Simulation summary

formula & symmetry & functional & energy of mixing from Ge3Si and Ge3Sn in the Pmn21 structure [meV/atom] \\
\hline
Ge₆SnSi & Pm & PET-MAD-S 1.6 (machine-learned potential) & 23.95 \\